Crystal & Symmetry & System & Method & Remark & Result \\
\hline
monoclinic ordered Cd$_{0.5}$Zn$_{0.5}$WO$_{4}$ & P2 & +3% biaxial strain in the (100) plane, other dimensions held & PET-OMat-S (machine-learned potential) & - & energy relative to the unstrained cell 18.01 meV/atom; mean in-plane stress, positive in tension 6.948 GPa \\
orthorhombic Ba$_{2}$Ge & Pnma & +2% uniaxial strain along [100] & SevenNet-l3i5+D3(BJ) (machine-learned potential) & - & energy relative to the unstrained cell 0.849 meV/atom; uniaxial stress, positive in tension 0.359 GPa \\
Ni4GeSi & Pmmn & +1.6% uniaxial strain along [010] & MACE-MPA-0 (machine-learned potential) & - & energy relative to the unstrained cell 2.240 meV/atom; uniaxial stress, positive in tension 3.836 GPa \\
tetragonal H & I4/mmm & -2.4% uniaxial strain along [001] & PET-MAD-S 1.6+D3(BJ) (machine-learned potential) & - & energy relative to the unstrained cell 0.025 meV/atom; uniaxial stress, positive in tension -0.044 GPa \\
Ga2AlBAs4 & P3m1 & -1.5% uniaxial strain along [1-100] & r2SCAN+D3(BJ) & - & energy relative to the unstrained cell 1.927 meV/atom; uniaxial stress, positive in tension -2.044 GPa \\
SnPtSe$_{2}$S$_{2}$ & - & two-dimensional crystal, +3% biaxial strain in its plane & PBEsol & - & energy relative to the unstrained cell 20.11 meV/atom; mean in-plane stress, positive in tension 2.634 N/m \\
orthorhombic FeNiB$_{2}$ & Pmc2$_{1}$ & +1.5% shear strain between [001] and [010] & PBEsol & - & energy relative to the unstrained cell 0.843 meV/atom; shear stress 2.345 GPa \\
trigonal BaSr$_{2}$Ti$_{2}$SnO$_{9}$ & P3m1 & +3% biaxial strain in the (11-20) plane, other dimensions held & rigid-ion Morse (force field) & - & energy relative to the unstrained cell 25.72 meV/atom; mean in-plane stress, positive in tension 10.01 GPa \\
GeSe & - & two-dimensional crystal, -2% biaxial strain in its plane & PW91 & - & energy relative to the unstrained cell 6.160 meV/atom; mean in-plane stress, positive in tension -1.159 N/m \\
TiZrPTe$_{2}$ & - & two-dimensional crystal, +4.8% uniaxial strain in its plane, at right angles to a shortest lattice vector & PET-OMat-S (machine-learned potential) & - & energy relative to the unstrained cell 14.68 meV/atom; uniaxial stress, positive in tension 3.952 N/m \\
trigonal ordered Sc$_{0.25}$In$_{0.5}$Ga$_{0.25}$N & P3m1 & -2.4% biaxial strain in the (0001) plane & CHGNet 0.3.0 (machine-learned potential) & - & energy relative to the unstrained cell 8.213 meV/atom; mean in-plane stress, positive in tension -3.845 GPa \\
orthorhombic ordered Ca$_{0.5}$Sr$_{0.5}$TiO$_{3}$ & Amm2 & -2% biaxial strain in the (001) plane & rigid-ion Morse (force field) & doubtful & energy relative to the unstrained cell 11.01 meV/atom; mean in-plane stress, positive in tension -7.761 GPa \\
cubic Li3Bi & Fm-3m & +2.4% biaxial strain in the (001) plane, other dimensions held & PBE+D3(BJ) & - & energy relative to the unstrained cell 3.859 meV/atom; mean in-plane stress, positive in tension 1.617 GPa \\
orthorhombic HfPtSi$_{2}$ & Pmn2$_{1}$ & -2.4% biaxial strain in the (001) plane & PET-OMAD-S (machine-learned potential) & - & energy relative to the unstrained cell 15.40 meV/atom; mean in-plane stress, positive in tension -6.866 GPa \\
hexagonal HgS & P6$_{3}$mc & +2.25% biaxial strain in the (0001) plane & Stillinger-Weber (force field) & - & energy relative to the unstrained cell 8.625 meV/atom; mean in-plane stress, positive in tension 2.401 GPa \\
trigonal ordered In$_{0.5}$Al$_{0.5}$N & P3m1 & -4.5% uniaxial strain along [0001], other dimensions held & PET-OMat-S (machine-learned potential) & - & energy relative to the unstrained cell 27.47 meV/atom; uniaxial stress, positive in tension -14.83 GPa \\
Na4SnO4 & P-1 & -2% uniaxial strain along [001] & PBE & - & energy relative to the unstrained cell 1.111 meV/atom; uniaxial stress, positive in tension -1.031 GPa \\
Ga3B2NP4 & R3m & +2.25% shear strain between [0001] and [11-20] & PET-OMat-S+D3(BJ) (machine-learned potential) & - & energy relative to the unstrained cell 1.345 meV/atom; shear stress 1.356 GPa \\
monoclinic ordered Ge$_{0.125}$Si$_{0.875}$ & Pm & +3% shear strain between [010] and [100] & GFN1-xTB (tight binding) & - & energy relative to the unstrained cell 2.089 meV/atom; shear stress 0.998 GPa \\
tetragonal Ca$_{5}$Ge$_{3}$H & I4/mcm & +6.75% shear strain between [100] and [001] & PBE+D3(BJ) & - & energy relative to the unstrained cell 11.32 meV/atom; shear stress 2.365 GPa \\
trigonal ordered Sn$_{0.875}$Si$_{0.125}$ & P3m1 & -0.75% biaxial strain in the (0001) plane & SevenNet-0 (machine-learned potential) & - & energy relative to the unstrained cell 0.734 meV/atom; mean in-plane stress, positive in tension -0.461 GPa \\
trigonal BeZnSeTe & P3m1 & -1.5% biaxial strain in the (0001) plane & optB88-vdW & - & energy relative to the unstrained cell 4.996 meV/atom; mean in-plane stress, positive in tension -2.457 GPa \\
Cr3Si-type Ta$_{3}$Si & - & +3% uniaxial strain along [110] & PET-OMat-S (machine-learned potential) & - & energy relative to the unstrained cell 9.446 meV/atom; uniaxial stress, positive in tension 6.052 GPa \\
trigonal BaSr$_{2}$Ti$_{3}$O$_{9}$ & P-3m1 & +0.75% biaxial strain in the (0001) plane & r²SCAN & - & energy relative to the unstrained cell 1.491 meV/atom; mean in-plane stress, positive in tension 2.904 GPa \\